Within r2SCAN+rVV10, a gain peak (mostly the umbrella of CH3 bonded to C) in the infrared difference spectrum (after less before, reacting groups only, field normal to the surface, 20 cm-1 line width) of the step SiH3(NiPr2) → SiH3* + NiPr2* on bare Ru(0001) surface (1.0 nm² supercell) (remark: not checked against measurements; the product may have lower forms) is found to have a gain in integrated IR intensity per cell, taken as that of one line of matching height of 6.4 km/mol.

A gain peak (mostly the O-H stretch of hydrogen-bonded OH bonded to Si; the higher in wavenumber of 2 such) in the infrared difference spectrum (after less before, reacting groups only, field normal to the surface, 20 cm-1 line width) of the step O-H* + SiMe3(OMe) → O-SiMe2(OMe)* + CH4 on Q³ α-cristobalite SiO<sub>2</sub>(101) surface (4.9 SiOH nm⁻²) (1.6 nm² supercell) was studied in r2SCAN+rVV10 (remark: not checked against measurements; the product may have lower forms), where its gain in integrated IR intensity per cell, taken as that of one line of matching height equals 200 km/mol.

Within r2SCAN+rVV10, a gain peak (mostly the umbrella of CH3 bonded to C) in the infrared difference spectrum (after less before, reacting groups only, field normal to the surface, 20 cm-1 line width) of the step Si-H* + Ir(acac)3 → Si-Ir(acac)2* + Hacac on dimerized Si(100) slab (2×1 reconstruction, one terminal H per dimer atom) (1.2 nm² supercell) (remark: not checked against measurements; the product may have lower forms) is found to have a gain in integrated IR intensity per cell, taken as that of one line of matching height of 1.2 km/mol.